crystal, space group, method, formation energy [eV per atom]
VSb3Se8, R-3m, r²SCAN+rVV10, -0.4
Al5FeNi4, "P4/mmm, #123", r2SCAN meta-GGA, -0.6